Simulation summary

We ran r²SCANh on V3O4 (I41/amd) and found that its volume is 10.6 Å³ per atom.

When MoO (P-1) is calculated with r2SCAN, the volume is 12.1 Å³ per atom.

We ran r²SCAN+rVV10 on NiRuTaTe2 (No. 11) and found that its volume is 20.5 Å³ per atom.

We ran r2SCAN on SrYPd2Bi3 (No. 11) and found that its volume is 27.4 Å³ per atom.

We ran r2SCAN on In2MoO3 (No. 2) and found that its volume is 16.3 Å³ per atom.

We ran r2SCAN on ZnMo2O5 (No. 2) and found that its volume is 11.4 Å³ per atom.

We ran r2SCAN on LuYVMnC3 (No. 8) and found that its volume is 13.6 Å³ per atom.

When Ag2CuO(SeO3) (No. 2) is calculated with r²SCAN+rVV10, the volume is 13.9 Å³ per atom.

When CaAs2Se4 (No. 166) is calculated with r2SCAN, the volume is 24.8 Å³ per atom.

When MoO3(SeO2)(NO2) (No. 108) is calculated with r²SCAN+rVV10, the volume is 14.7 Å³ per atom.

We ran r2SCAN on AlHf3N5 (R-3m) and found that its volume is 12.1 Å³ per atom.

We ran r2SCAN on Ba2CuInS4 (C2) and found that its volume is 26.0 Å³ per atom.

When Ba2SmMgN3 (No. 62) is calculated with r2SCAN, the volume is 19.3 Å³ per atom.

We ran r2SCAN on In2Ga3N5 (No. 33) and found that its volume is 12.9 Å³ per atom.

We ran r2SCAN on BaGa2TiO6 (R-3m) and found that its volume is 11.9 Å³ per atom.

We ran r²SCAN+rVV10 on Na(H2S)(SeH) (No. 12) and found that its volume is 22.9 Å³ per atom.

When LaCuSiTe4 (No. 125) is calculated with HSE06+D3, the volume is 28.4 Å³ per atom.

We ran r2SCAN on InGe2 (No. 166) and found that its volume is 24.8 Å³ per atom.

We ran r2SCAN on YFe2GeSi (No. 107) and found that its volume is 16.1 Å³ per atom.

When ScNiZn3Bi4 (No. 143) is calculated with r²SCAN+rVV10, the volume is 23.3 Å³ per atom.

We ran r2SCAN on CuW2O6 (P1) and found that its volume is 13.6 Å³ per atom.

We ran r2SCAN on Cs3LiGe4 (No. 62) and found that its volume is 35.6 Å³ per atom.

When Mg2ZrAu (Pmc21) is calculated with r2SCAN, the volume is 20.2 Å³ per atom.

We ran r2SCAN on Mg10Sn3B7 (No. 147) and found that its volume is 18.3 Å³ per atom.

We ran r2SCAN on Nb5CuB3 (P-1) and found that its volume is 13.0 Å³ per atom.

We ran r2SCAN on Hf2W3Zn (No. 166) and found that its volume is 17.6 Å³ per atom.

When SrMn(CO3)2 (No. 11) is calculated with r²SCAN+U, the volume is 11.5 Å³ per atom.

We ran r²SCAN+rVV10 on SnSiO4 (No. 3) and found that its volume is 12.6 Å³ per atom.

When GaNb3N6 (F222) is calculated with r2SCAN, the volume is 11.0 Å³ per atom.

We ran r2SCAN on CoAl2Si (No. 12) and found that its volume is 13.6 Å³ per atom.

We ran r²SCAN+rVV10 on Li3CaCuTe3 (No. 160) and found that its volume is 23.8 Å³ per atom.

We ran r2SCAN on Pt2WO5 (No. 6) and found that its volume is 13.9 Å³ per atom.